Simulation summary

* tetragonal GaTe in I4/mcm, tetragonal: r2SCAN+rVV10 (remark: with most of the surface rearranged) elongation of the equilibrium shape 2.1, flatness of the equilibrium shape 1, share of the equilibrium shape on its main form of face 93 %, mean surface energy of the equilibrium shape 0.23 J/m², formation energy of a 5 nm particle -0.175 eV per atom, sphericity of the equilibrium shape 0.86
* orthorhombic Na2YCO3F3 in Pbca, orthorhombic: r2SCAN+rVV10 formation energy -3.0 eV/atom
* rhombohedral PdCa7Sr24O32 in R3m, rhombohedral: PBE0 volume 16 Å³/atom
* triclinic WTe3O12 in P-1, triclinic: r²SCAN shear modulus 114 GPa, Young's modulus 248 GPa